| formula | case | theory | remark | outward E$_{kin}$ of O after escape (estimate for 11.75 eV recoil) [eV] | outward E$_{kin}$ of O after escape (estimate for 14.59 eV recoil) [eV] |
|---|---|---|---|---|---|
| chlorinated monoclinic HfO$_2$($\bar{1}$11) bearing 2.3 terminal Cl/nm² and 6.9 μ-Cl/nm² | recoil ejection of O from the surface, PKA: O, 3 O-Hf bonds to the surface, depth 2.20 Å below the highest atom, polar angle 25° from the outward normal, random unblocked azimuth, 1.31 nm² cell, 0 K | r²SCAN molecular dynamics | not checked against measurements | 0.61 | 3.59 |